Relaxed structures from a DFT study of C on Si's site at the C core of the basal 90° Shockley partial in SiC (P63mc)

They can include metastable forms and reference structures, such as a clean host or a free molecule. Learned potentials proposed many of the starting structures, and made any amorphous part.

The defect in the dipole's cell (C449Si447, charge +2, net moment 2 μB), relaxed in r2SCAN:
896
Lattice="19.5527 -20.1928 -1.5565 17.7566 20.1928 1.5522 0 0 12.3107" pbc="T T T"
C 8.888 -5.515 -0.061
Si 8.955 -2.478 -0.144
C 17.579 -17.964 -0.016
Si 19.372 -17.339 -0.012
C 19.454 -15.447 -0.012
Si 15.94 -14.794 -0.013
Si 21.242 -14.819 -0.012
C 15.97 -12.906 -0.012
C 21.283 -12.918 -0.013
Si 14.206 -12.278 -0.012
Si 19.511 -12.286 -0.012
Si 24.848 -12.299 -0.017
C 14.205 -10.406 -0.013
C 19.52 -10.394 -0.011
C 24.863 -10.39 -0.012
Si 12.43 -9.799 -0.015
Si 17.742 -9.766 -0.011
Si 23.081 -9.751 -0.011
Si 28.432 -9.756 -0.013
C 12.414 -7.925 -0.02
C 17.72 -7.873 -0.01
C 23.075 -7.84 -0.008
C 28.443 -7.827 -0.007
Si 8.882 -7.368 -0.036
Si 14.174 -7.293 -0.013
Si 19.489 -7.241 -0.008
Si 24.857 -7.196 -0.007
Si 30.236 -7.205 -0.016
C 14.133 -5.414 -0.011
C 19.435 -5.349 -0.006
C 24.829 -5.283 -0.002
C 30.263 -5.286 -0.021
Si 10.648 -4.924 -0.022
Si 5.414 -4.812 -0.024
Si 15.876 -4.753 -0.006
Si 21.199 -4.706 -0.007
Si 32.085 -4.69 -0.013
Si 26.619 -4.621 0.03
C 10.648 -3.092 -0.006
C 5.506 -2.921 -0.021
C 15.77 -2.859 0.002
C 21.083 -2.809 -0.009
C 32.167 -2.783 -0.018
Si 13.988 -2.26 0.002
Si 3.799 -2.234 0.004
Si 19.261 -2.198 -0.003
Si 24.645 -2.122 0.012
Si 30.379 -2.114 -0.029
C 13.746 -0.372 0.041
C 19.047 -0.312 0.001
C 36.015 -0.302 -0.008
C 26.565 -2.683 0.087
C 4.064 -0.341 0.059
Si 11.951 0.229 0.083
Si 5.934 0.256 0.096
Si 27.181 0.544 0.354
C 9.574 -0.35 1.129
C 8.076 -3.062 1.39
Si 25.065 0.537 1.419
C 20.233 -17.977 1.529
Si 22.039 -17.355 1.532
C 22.118 -15.461 1.529
C 16.805 -15.432 1.525
Si 18.584 -14.806 1.526
Si 23.916 -14.84 1.525
C 13.325 -12.885 1.527
C 18.623 -12.911 1.526
C 23.952 -12.93 1.525
Si 16.857 -12.282 1.526
Si 22.176 -12.29 1.527
C 11.549 -10.415 1.526
C 16.86 -10.399 1.527
C 22.189 -10.39 1.528
C 27.538 -10.4 1.527
Si 9.772 -9.816 1.523
Si 15.085 -9.781 1.527
Si 20.407 -9.76 1.529
Si 25.758 -9.748 1.528
C 9.766 -7.95 1.51
C 15.064 -7.898 1.526
C 20.39 -7.86 1.53
C 25.761 -7.826 1.531
Si 11.534 -7.344 1.525
Si 16.825 -7.259 1.529
Si 22.166 -7.223 1.531
Si 27.549 -7.187 1.536
C 6.257 -5.465 1.513
C 11.516 -5.481 1.529
C 16.772 -5.372 1.533
C 22.117 -5.327 1.533
C 27.557 -5.265 1.546
Si 8.026 -4.912 1.469
Si 13.252 -4.811 1.529
Si 18.526 -4.727 1.533
Si 23.89 -4.676 1.534
Si 29.385 -4.658 1.532
C 2.9 -2.866 1.534
C 13.181 -2.917 1.539
C 18.408 -2.832 1.536
C 23.775 -2.779 1.535
C 29.454 -2.758 1.532
Si 11.421 -2.39 1.517
Si 6.399 -2.339 1.512
Si 16.606 -2.218 1.543
Si 21.935 -2.176 1.534
Si 33.121 -2.176 1.526
C 1.358 -0.313 1.546
C 21.691 -0.292 1.531
C 33.358 -0.281 1.503
Si 19.886 0.33 1.542
Si 35.168 0.339 1.524
Si 29.931 0.402 1.516
C 3.353 2.201 1.546
C 19.72 2.221 1.544
C 8.873 2.382 1.488
Si 10.717 2.744 1.539
Si 5.173 2.814 1.541
Si 21.462 2.868 1.542
Si 31.861 2.897 1.541
C 5.244 4.71 1.537
C 10.676 4.664 1.542
C 16.06 4.711 1.546
C 21.391 4.75 1.546
C 31.92 4.779 1.541
Si 7.045 5.334 1.52
Si 12.46 5.318 1.546
Si 17.831 5.356 1.545
Si 28.424 5.458 1.546
C 7.073 7.247 1.533
C 12.439 7.228 1.545
C 17.794 7.251 1.544
C 23.116 7.282 1.546
C 28.424 7.32 1.542
Si 10.652 7.862 1.542
Si 16.009 7.87 1.545
Si 21.338 7.888 1.544
Si 26.649 7.913 1.546
C 10.657 9.778 1.544
C 16.006 9.765 1.545
C 21.328 9.765 1.541
C 26.642 9.773 1.537
Si 14.229 10.404 1.545
Si 19.557 10.397 1.543
Si 24.865 10.378 1.538
C 24.865 12.246 1.533
C 14.253 12.311 1.547
C 19.574 12.289 1.542
Si 16.043 12.931 1.546
Si 21.348 12.899 1.539
C 16.101 14.827 1.547
C 21.396 14.784 1.539
Si 17.897 15.452 1.546
Si 16.262 17.995 1.549
Si 27.659 -2.102 1.6
C 11.005 -0.479 1.565
C 16.374 -0.333 1.561
Si 3.166 0.31 1.556
Si 14.549 0.284 1.586
C 14.371 2.174 1.557
C 30.083 2.289 1.555
C 24.912 2.383 1.552
Si 16.146 2.822 1.55
Si 26.661 2.996 1.598
C 26.663 4.846 1.571
Si 23.141 5.405 1.55
C 18.013 17.35 1.55
C 6.873 -0.484 1.665
C 28.155 -0.241 1.716
C 8.453 -0.441 2.138
Si 8.867 -2.405 2.897
Si 8.885 -7.356 3.047
C 8.888 -5.494 3.023
Si 24.68 -2.124 3.045
C 24.406 -0.239 3.004
C 30.803 -0.25 3.016
Si 7.898 2.808 3.024
C 17.575 -17.963 3.063
Si 19.368 -17.338 3.066
C 19.451 -15.446 3.065
Si 15.95 -14.782 3.065
Si 21.239 -14.818 3.066
C 15.976 -12.899 3.066
C 21.281 -12.917 3.065
Si 14.209 -12.28 3.067
Si 19.51 -12.286 3.066
Si 24.849 -12.299 3.064
C 14.207 -10.408 3.066
C 19.519 -10.394 3.067
C 24.864 -10.39 3.067
Si 12.433 -9.803 3.065
Si 17.741 -9.767 3.067
Si 23.082 -9.751 3.067
Si 28.432 -9.755 3.068
C 12.42 -7.935 3.061
C 17.719 -7.874 3.068
C 23.075 -7.84 3.069
C 28.443 -7.826 3.076
Si 14.176 -7.294 3.065
Si 19.488 -7.241 3.069
Si 24.857 -7.198 3.07
Si 30.236 -7.205 3.077
C 14.136 -5.415 3.067
C 19.433 -5.351 3.072
C 24.831 -5.286 3.07
C 30.264 -5.287 3.084
Si 10.632 -4.865 3.053
Si 5.417 -4.811 3.056
Si 15.876 -4.751 3.072
Si 21.198 -4.708 3.072
Si 32.091 -4.697 3.073
Si 26.621 -4.623 3.075
C 10.608 -2.964 3.059
C 5.517 -2.923 3.054
C 15.765 -2.855 3.079
C 21.078 -2.813 3.072
C 32.183 -2.799 3.077
C 26.571 -2.687 3.075
Si 13.976 -2.257 3.087
Si 3.802 -2.239 3.066
Si 19.259 -2.199 3.076
Si 30.41 -2.12 3.069
C 13.64 -0.377 3.122
C 4.03 -0.341 3.08
C 19.04 -0.315 3.075
C 36.009 -0.3 3.072
Si 0.516 0.325 3.087
Si 5.839 0.26 3.09
Si 17.235 0.311 3.087
Si 22.543 0.363 3.052
Si 32.564 0.367 3.053
C 11.635 2.097 3.089
C 6.066 2.156 3.065
C 17.062 2.203 3.085
C 22.35 2.248 3.082
C 32.708 2.256 3.075
C 27.525 2.375 3.145
Si 13.438 2.775 3.092
Si 18.818 2.844 3.081
Si 24.065 2.933 3.102
Si 34.488 2.873 3.074
Si 29.278 3 3.089
C 7.934 4.705 3.062
C 13.365 4.674 3.085
C 18.735 4.73 3.083
C 24.027 4.801 3.099
C 29.298 4.848 3.081
Si 9.752 5.298 3.076
Si 15.149 5.333 3.086
Si 20.494 5.375 3.083
Si 25.778 5.446 3.105
Si 31.07 5.436 3.08
C 9.756 7.221 3.082
C 15.117 7.237 3.084
C 20.46 7.263 3.083
C 25.767 7.31 3.089
Si 7.974 7.875 3.078
Si 13.33 7.863 3.085
Si 18.679 7.879 3.082
Si 23.99 7.903 3.085
Si 29.31 7.915 3.081
C 13.331 9.769 3.085
C 18.671 9.766 3.082
C 23.982 9.769 3.079
Si 11.553 10.422 3.084
Si 16.898 10.4 3.083
Si 22.208 10.389 3.08
C 11.57 12.347 3.086
C 16.921 12.299 3.084
C 22.216 12.269 3.078
Si 18.702 12.92 3.082
Si 23.988 12.859 3.071
Si 13.369 12.952 3.085
C 18.76 14.811 3.083
C 13.415 14.854 3.085
Si 20.544 15.431 3.08
Si 15.227 15.468 3.085
C 15.333 17.369 3.086
Si 18.92 17.983 3.089
Si 11.74 0.197 3.191
Si 27.863 0.569 3.429
Si 8.425 0.24 4.265
C 8.083 -2.99 4.483
Si 29.984 0.541 4.487
C 8.799 2.1 4.506
C 20.233 -17.976 4.602
Si 22.038 -17.355 4.606
C 22.117 -15.461 4.603
C 16.803 -15.434 4.604
Si 18.583 -14.807 4.605
Si 23.914 -14.842 4.6
C 13.322 -12.891 4.606
C 18.622 -12.912 4.605
C 23.95 -12.933 4.601
Si 16.857 -12.281 4.606
Si 22.176 -12.291 4.604
C 11.55 -10.415 4.603
C 16.86 -10.399 4.607
C 22.189 -10.39 4.606
C 27.539 -10.402 4.605
Si 9.774 -9.815 4.599
Si 15.085 -9.779 4.605
Si 20.408 -9.759 4.606
Si 25.759 -9.749 4.606
C 9.768 -7.951 4.585
C 15.063 -7.895 4.606
C 20.392 -7.858 4.608
C 25.76 -7.825 4.609
Si 11.533 -7.335 4.592
Si 16.825 -7.259 4.607
Si 22.168 -7.221 4.609
Si 27.544 -7.178 4.614
C 6.267 -5.453 4.59
C 11.514 -5.469 4.587
C 16.771 -5.372 4.611
C 22.124 -5.322 4.61
C 27.535 -5.242 4.625
Si 8.031 -4.871 4.551
Si 13.256 -4.809 4.607
Si 18.525 -4.727 4.611
Si 23.902 -4.669 4.608
Si 29.34 -4.608 4.609
C 2.91 -2.857 4.61
C 13.19 -2.927 4.618
C 18.406 -2.833 4.614
C 23.808 -2.764 4.601
C 29.338 -2.631 4.605
Si 11.433 -2.378 4.639
Si 6.399 -2.287 4.585
Si 16.606 -2.219 4.618
Si 21.946 -2.174 4.605
Si 33.132 -2.176 4.607
C 6.674 -0.39 4.619
C 1.387 -0.313 4.628
C 16.382 -0.334 4.619
C 21.693 -0.292 4.585
C 33.361 -0.282 4.604
Si 3.216 0.304 4.645
Si 14.565 0.283 4.633
Si 19.883 0.33 4.606
Si 35.167 0.34 4.613
Si 25.112 0.394 4.595
C 3.371 2.194 4.629
C 14.382 2.175 4.624
C 19.714 2.22 4.62
C 24.955 2.286 4.631
C 30.136 2.387 4.62
Si 10.679 2.697 4.607
Si 5.196 2.793 4.627
Si 16.15 2.823 4.623
Si 21.456 2.868 4.619
Si 31.893 2.938 4.617
C 10.651 4.625 4.617
C 5.252 4.697 4.621
C 16.064 4.711 4.623
C 21.388 4.751 4.622
C 26.66 4.833 4.647
C 31.938 4.806 4.618
Si 7.051 5.329 4.613
Si 12.449 5.3 4.622
Si 17.833 5.357 4.622
Si 23.135 5.417 4.627
Si 28.424 5.448 4.63
C 7.074 7.244 4.619
C 12.433 7.218 4.622
C 17.795 7.251 4.622
C 23.112 7.29 4.624
C 28.424 7.313 4.622
Si 10.651 7.862 4.62
Si 16.01 7.871 4.622
Si 21.335 7.891 4.622
Si 26.649 7.912 4.625
C 10.657 9.778 4.623
C 16.006 9.766 4.622
C 21.326 9.768 4.62
C 26.643 9.771 4.616
Si 14.23 10.406 4.623
Si 19.556 10.398 4.621
Si 24.867 10.381 4.616
C 14.253 12.314 4.623
C 19.574 12.29 4.62
C 24.868 12.252 4.61
Si 16.043 12.932 4.622
Si 21.349 12.901 4.617
C 16.101 14.828 4.623
C 21.397 14.786 4.616
Si 17.898 15.453 4.623
C 18.013 17.353 4.627
Si 16.261 17.996 4.626
Si 27.385 -2.073 4.668
Si 26.664 2.977 4.672
C 26.893 -0.234 4.78
C 11.023 -0.548 4.852
C 9.5 -0.556 5.516
Si 8.988 -2.384 5.976
C 17.579 -17.964 6.138
Si 19.372 -17.34 6.141
C 19.453 -15.448 6.143
Si 15.94 -14.794 6.143
Si 21.241 -14.82 6.142
C 15.969 -12.906 6.143
C 21.281 -12.919 6.143
Si 14.206 -12.277 6.143
Si 19.511 -12.286 6.143
Si 24.851 -12.306 6.139
C 14.205 -10.405 6.143
C 19.52 -10.394 6.145
C 24.865 -10.394 6.144
Si 12.43 -9.797 6.142
Si 17.742 -9.766 6.145
Si 23.083 -9.753 6.145
Si 28.433 -9.756 6.143
C 12.414 -7.923 6.138
C 17.72 -7.873 6.146
C 23.075 -7.841 6.147
C 28.443 -7.827 6.148
Si 8.884 -7.357 6.119
Si 14.174 -7.289 6.145
Si 19.489 -7.24 6.147
Si 24.857 -7.197 6.148
Si 30.236 -7.205 6.14
C 8.894 -5.502 6.09
C 14.133 -5.411 6.15
C 19.435 -5.349 6.149
C 30.263 -5.286 6.135
Si 10.65 -4.895 6.139
Si 5.419 -4.805 6.127
Si 21.199 -4.706 6.148
Si 32.085 -4.69 6.143
C 5.518 -2.911 6.122
C 21.082 -2.809 6.146
C 32.167 -2.783 6.137
Si 30.379 -2.114 6.126
C 24.247 -0.259 6.106
C 36.02 -0.302 6.144
C 30.646 -0.22 6.08
Si 22.487 0.357 6.134
Si 32.507 0.374 6.124
Si 7.951 2.729 6.109
C 7.957 4.649 6.136
Si 23.994 12.867 6.149
C 24.829 -5.283 6.153
Si 15.877 -4.752 6.152
Si 26.618 -4.621 6.185
C 10.66 -3.062 6.151
C 15.774 -2.86 6.16
C 26.565 -2.683 6.242
Si 13.994 -2.259 6.165
Si 3.81 -2.232 6.153
Si 19.26 -2.198 6.152
Si 24.645 -2.122 6.168
C 13.778 -0.371 6.186
C 4.098 -0.341 6.204
C 19.043 -0.313 6.154
Si 11.993 0.23 6.236
Si 0.515 0.326 6.157
Si 5.983 0.251 6.243
Si 17.223 0.31 6.166
C 6.107 2.144 6.177
C 11.679 2.12 6.151
C 17.057 2.202 6.165
C 22.343 2.248 6.154
C 32.698 2.257 6.153
C 27.513 2.355 6.222
Si 13.458 2.796 6.16
Si 18.816 2.841 6.161
Si 24.061 2.937 6.153
Si 34.484 2.87 6.155
Si 29.269 2.952 6.175
C 13.376 4.687 6.161
C 18.734 4.728 6.161
C 24.025 4.802 6.159
C 29.292 4.82 6.167
Si 9.757 5.289 6.154
Si 15.155 5.339 6.161
Si 20.494 5.374 6.161
Si 25.778 5.444 6.179
Si 31.063 5.426 6.159
C 9.756 7.215 6.158
C 15.12 7.24 6.161
C 20.459 7.262 6.161
C 25.767 7.309 6.166
Si 7.976 7.874 6.157
Si 13.332 7.862 6.16
Si 18.679 7.879 6.161
Si 23.99 7.903 6.162
Si 29.31 7.917 6.159
C 13.333 9.767 6.16
C 18.671 9.767 6.16
C 23.982 9.77 6.156
Si 11.556 10.417 6.162
Si 16.898 10.4 6.161
Si 22.21 10.392 6.157
C 11.576 12.335 6.164
C 16.921 12.3 6.161
C 22.221 12.274 6.155
Si 13.372 12.949 6.164
Si 18.703 12.921 6.159
C 18.762 14.814 6.16
C 13.421 14.851 6.166
Si 20.548 15.435 6.157
Si 15.23 15.467 6.164
C 15.34 17.367 6.166
Si 18.927 17.984 6.167
Si 27.181 0.544 6.51
Si 9.41 0.207 7.385
C 8.085 -3.028 7.519
Si 8.034 -4.879 7.611
Si 25.064 0.537 7.574
C 8.963 2.091 7.589
C 20.233 -17.979 7.682
Si 22.039 -17.358 7.684
C 22.118 -15.463 7.681
C 16.805 -15.433 7.681
Si 18.584 -14.806 7.68
Si 23.915 -14.845 7.676
C 13.324 -12.885 7.682
C 18.622 -12.912 7.682
C 23.951 -12.935 7.678
Si 16.856 -12.282 7.681
Si 22.176 -12.291 7.681
C 11.548 -10.414 7.681
C 16.86 -10.399 7.682
C 22.19 -10.391 7.683
C 27.539 -10.403 7.681
Si 9.772 -9.811 7.678
Si 15.085 -9.78 7.682
Si 20.407 -9.76 7.684
Si 25.759 -9.751 7.682
C 9.765 -7.944 7.665
C 15.064 -7.896 7.682
C 20.391 -7.86 7.686
C 25.762 -7.828 7.686
Si 11.532 -7.333 7.681
Si 16.825 -7.259 7.685
Si 22.166 -7.224 7.686
Si 27.549 -7.187 7.691
C 6.263 -5.452 7.666
C 11.513 -5.471 7.685
C 16.772 -5.372 7.69
C 22.117 -5.328 7.688
C 27.557 -5.265 7.702
Si 13.246 -4.794 7.687
Si 18.526 -4.726 7.689
Si 23.89 -4.676 7.689
Si 29.385 -4.659 7.688
C 2.905 -2.865 7.685
C 13.171 -2.902 7.701
C 18.409 -2.832 7.693
C 23.775 -2.779 7.691
C 29.454 -2.758 7.687
Si 6.39 -2.35 7.678
Si 11.405 -2.317 7.687
Si 16.607 -2.218 7.702
Si 21.934 -2.176 7.689
Si 33.122 -2.176 7.68
C 1.364 -0.314 7.694
C 16.38 -0.333 7.72
C 21.689 -0.292 7.686
C 33.36 -0.281 7.657
Si 3.176 0.306 7.706
Si 14.559 0.284 7.745
Si 19.882 0.33 7.697
Si 35.17 0.339 7.677
Si 29.931 0.402 7.672
C 3.359 2.196 7.699
C 14.37 2.176 7.714
C 19.717 2.221 7.699
C 30.083 2.289 7.71
C 24.912 2.383 7.707
Si 5.184 2.8 7.697
Si 10.746 2.76 7.684
Si 16.145 2.822 7.706
Si 21.461 2.868 7.697
Si 31.861 2.897 7.697
C 5.248 4.699 7.692
C 10.683 4.66 7.696
C 16.061 4.711 7.702
C 21.391 4.75 7.701
C 26.662 4.846 7.727
C 31.92 4.779 7.697
Si 7.056 5.308 7.676
Si 12.465 5.318 7.701
Si 17.832 5.356 7.7
Si 23.141 5.406 7.706
Si 28.424 5.459 7.702
C 7.077 7.231 7.69
C 12.441 7.227 7.7
C 17.794 7.251 7.699
C 23.115 7.283 7.702
C 28.424 7.32 7.697
Si 10.653 7.857 7.699
Si 16.01 7.871 7.7
Si 21.338 7.889 7.699
Si 26.648 7.914 7.702
C 10.657 9.775 7.701
C 16.006 9.766 7.7
C 21.328 9.767 7.696
C 26.642 9.775 7.693
Si 14.229 10.404 7.701
Si 19.557 10.398 7.698
Si 24.866 10.383 7.694
C 14.254 12.311 7.702
C 19.576 12.291 7.697
C 24.867 12.253 7.687
Si 16.043 12.931 7.701
Si 21.351 12.903 7.694
C 16.102 14.827 7.702
C 21.4 14.788 7.692
Si 17.899 15.452 7.7
C 18.016 17.35 7.703
Si 16.265 17.995 7.703
Si 27.659 -2.102 7.756
C 11.157 -0.426 7.756
Si 26.661 2.996 7.753
C 6.782 -0.518 7.916
C 28.156 -0.241 7.872
C 8.323 -0.538 8.682
Si 8.825 -2.367 9.063
C 17.576 -17.964 9.218
Si 19.369 -17.339 9.22
C 19.452 -15.447 9.22
Si 15.95 -14.782 9.221
Si 21.24 -14.819 9.219
C 15.976 -12.899 9.222
C 21.281 -12.918 9.22
Si 14.208 -12.279 9.223
Si 19.51 -12.286 9.221
Si 24.851 -12.303 9.215
C 14.207 -10.408 9.221
C 19.519 -10.395 9.223
C 24.865 -10.393 9.221
Si 12.433 -9.801 9.218
Si 17.742 -9.767 9.222
Si 23.082 -9.752 9.222
Si 28.433 -9.756 9.222
C 12.42 -7.933 9.213
C 17.72 -7.875 9.224
C 23.075 -7.841 9.224
C 28.443 -7.827 9.23
Si 8.883 -7.346 9.199
Si 14.175 -7.29 9.219
Si 19.489 -7.241 9.225
Si 24.858 -7.198 9.225
Si 30.236 -7.205 9.232
C 8.882 -5.482 9.175
C 14.133 -5.41 9.222
C 19.434 -5.351 9.228
C 24.831 -5.286 9.225
C 30.264 -5.287 9.239
Si 5.414 -4.817 9.214
Si 10.625 -4.844 9.204
Si 15.874 -4.749 9.228
Si 21.198 -4.708 9.227
Si 32.091 -4.697 9.228
Si 26.621 -4.623 9.23
C 5.509 -2.937 9.221
C 10.584 -2.948 9.215
C 15.765 -2.855 9.238
C 21.078 -2.813 9.228
C 32.184 -2.799 9.232
C 26.571 -2.687 9.23
Si 13.975 -2.252 9.247
Si 3.795 -2.244 9.227
Si 19.26 -2.199 9.232
Si 24.68 -2.124 9.2
Si 30.411 -2.119 9.224
C 19.04 -0.315 9.233
C 36.01 -0.301 9.225
C 24.405 -0.239 9.159
C 30.804 -0.25 9.17
Si 0.516 0.323 9.239
Si 17.236 0.312 9.248
Si 22.542 0.363 9.207
Si 32.565 0.367 9.208
C 6.069 2.135 9.223
C 17.061 2.204 9.243
C 22.35 2.248 9.237
C 32.709 2.256 9.23
Si 7.938 2.709 9.151
Si 18.817 2.845 9.238
Si 34.488 2.873 9.229
Si 29.278 3 9.244
C 7.954 4.635 9.197
C 13.369 4.679 9.243
C 18.735 4.73 9.238
C 29.298 4.848 9.236
Si 9.755 5.281 9.231
Si 15.151 5.336 9.242
Si 20.494 5.375 9.239
Si 31.07 5.436 9.235
C 9.755 7.209 9.237
C 15.118 7.238 9.24
C 20.46 7.263 9.238
C 25.767 7.31 9.245
Si 7.977 7.87 9.229
Si 13.33 7.862 9.241
Si 18.679 7.88 9.238
Si 23.991 7.904 9.24
Si 29.309 7.917 9.236
C 13.331 9.769 9.24
C 18.672 9.767 9.237
C 23.982 9.771 9.233
Si 11.553 10.421 9.239
Si 16.898 10.401 9.238
Si 22.21 10.392 9.235
C 11.57 12.346 9.241
C 16.922 12.3 9.239
C 22.219 12.273 9.233
Si 18.703 12.92 9.237
Si 23.991 12.869 9.226
Si 13.369 12.952 9.24
C 18.761 14.812 9.237
C 13.416 14.854 9.24
Si 20.547 15.431 9.234
Si 15.228 15.468 9.24
C 15.335 17.368 9.24
Si 18.924 17.982 9.241
C 13.679 -0.37 9.308
C 3.989 -0.346 9.253
Si 5.781 0.248 9.289
C 11.647 2.117 9.262
C 27.525 2.375 9.3
Si 13.444 2.783 9.256
Si 24.065 2.933 9.257
C 24.027 4.801 9.255
Si 25.778 5.446 9.26
Si 11.8 0.222 9.354
Si 27.864 0.569 9.584
Si 8.347 0.204 10.551
Si 29.984 0.541 10.642
C 9.766 -7.95 10.738
Si 11.531 -7.337 10.743
C 6.261 -5.46 10.749
C 11.511 -5.472 10.736
Si 8.024 -4.88 10.709
C 8.066 -3.003 10.657
C 21.694 -0.292 10.741
C 8.792 2.065 10.707
Si 7.053 5.311 10.745
C 20.231 -17.976 10.758
Si 22.035 -17.353 10.76
C 22.117 -15.46 10.757
C 16.804 -15.435 10.759
Si 18.584 -14.808 10.76
Si 23.914 -14.839 10.752
C 13.321 -12.891 10.761
C 18.622 -12.913 10.761
C 23.951 -12.93 10.754
Si 16.857 -12.282 10.761
Si 22.176 -12.29 10.758
C 11.549 -10.415 10.757
C 16.86 -10.399 10.762
C 22.189 -10.39 10.761
C 27.537 -10.403 10.758
Si 9.773 -9.814 10.752
Si 15.085 -9.779 10.76
Si 20.408 -9.759 10.761
Si 25.759 -9.749 10.76
C 15.063 -7.895 10.759
C 20.392 -7.858 10.763
C 25.76 -7.825 10.764
Si 16.825 -7.259 10.762
Si 22.169 -7.221 10.764
Si 27.544 -7.178 10.769
C 16.771 -5.372 10.766
C 22.124 -5.322 10.765
C 27.535 -5.242 10.78
Si 13.249 -4.807 10.76
Si 18.525 -4.727 10.767
Si 23.902 -4.669 10.763
Si 29.34 -4.609 10.764
C 2.903 -2.862 10.769
C 13.172 -2.922 10.775
C 18.407 -2.833 10.771
C 23.809 -2.764 10.756
C 29.338 -2.631 10.76
Si 11.403 -2.38 10.791
Si 6.378 -2.296 10.758
Si 16.608 -2.218 10.775
Si 21.947 -2.174 10.761
Si 33.133 -2.176 10.762
Si 27.385 -2.073 10.823
C 6.595 -0.402 10.832
C 1.368 -0.315 10.789
C 16.388 -0.332 10.787
C 33.362 -0.282 10.759
Si 3.187 0.303 10.809
Si 14.575 0.287 10.807
Si 19.885 0.33 10.763
Si 35.167 0.339 10.767
Si 25.112 0.394 10.75
C 3.364 2.193 10.782
C 14.382 2.178 10.791
C 19.715 2.221 10.775
C 24.955 2.286 10.786
C 30.137 2.387 10.775
Si 10.672 2.687 10.78
Si 5.19 2.793 10.776
Si 16.151 2.825 10.783
Si 21.456 2.868 10.774
Si 31.894 2.938 10.772
Si 26.664 2.977 10.826
C 10.647 4.618 10.779
C 5.25 4.695 10.77
C 16.064 4.713 10.779
C 21.389 4.751 10.777
C 26.66 4.833 10.802
C 31.938 4.806 10.773
Si 12.446 5.297 10.779
Si 17.834 5.357 10.778
Si 23.135 5.417 10.782
Si 28.424 5.448 10.785
C 7.076 7.233 10.762
C 12.431 7.216 10.778
C 17.795 7.252 10.777
C 23.112 7.29 10.778
C 28.424 7.314 10.777
Si 10.65 7.859 10.775
Si 16.01 7.871 10.777
Si 21.336 7.891 10.777
Si 26.649 7.913 10.78
C 10.657 9.776 10.777
C 16.006 9.766 10.777
C 21.327 9.768 10.774
C 26.642 9.773 10.77
Si 14.23 10.406 10.778
Si 19.556 10.398 10.776
Si 24.867 10.383 10.771
C 14.253 12.314 10.778
C 19.573 12.289 10.775
C 24.868 12.255 10.764
Si 16.043 12.932 10.778
Si 21.348 12.899 10.772
C 16.101 14.828 10.778
C 21.395 14.782 10.772
Si 17.898 15.453 10.777
C 18.015 17.353 10.78
Si 16.262 17.995 10.78
C 26.893 -0.234 10.935
C 10.969 -0.556 11.045
C 9.47 -0.568 11.903
C 30.646 -0.22 12.235
C 24.249 -0.259 12.262
Si 0.507 0.326 12.317
Si 17.23 0.312 12.326
Si 22.488 0.357 12.29
Si 32.507 0.374 12.279
C 6.077 2.15 12.331
C 11.664 2.111 12.325
C 17.06 2.203 12.323
C 22.343 2.248 12.309
C 32.699 2.257 12.309
Si 7.906 2.754 12.26
Si 13.45 2.795 12.323
Si 18.818 2.842 12.317
Si 24.062 2.937 12.308
Si 34.485 2.87 12.31
Si 29.269 2.952 12.33
C 7.941 4.676 12.284
C 13.371 4.686 12.319
C 18.735 4.729 12.317
C 24.025 4.802 12.314
C 29.292 4.82 12.322
Si 9.75 5.291 12.31
Si 15.152 5.338 12.316
Si 20.494 5.374 12.317
Si 25.779 5.444 12.334
Si 31.063 5.426 12.314
C 9.755 7.217 12.313
C 15.119 7.239 12.316
C 20.46 7.262 12.316
C 25.767 7.309 12.321
Si 7.974 7.873 12.306
Si 13.331 7.861 12.315
Si 18.679 7.879 12.316
Si 23.99 7.903 12.317
Si 29.31 7.917 12.314
C 13.333 9.767 12.315
C 18.671 9.766 12.315
C 23.982 9.769 12.31
Si 11.555 10.417 12.316
Si 16.897 10.4 12.316
Si 22.209 10.39 12.312
C 11.576 12.335 12.319
C 16.92 12.3 12.317
C 22.218 12.271 12.31
Si 13.372 12.949 12.319
Si 18.702 12.92 12.315
Si 23.991 12.863 12.305
C 18.759 14.812 12.316
C 13.421 14.85 12.321
Si 20.545 15.432 12.313
Si 15.23 15.467 12.319
C 15.341 17.367 12.32
Si 18.922 17.982 12.324
C 27.513 2.355 12.377
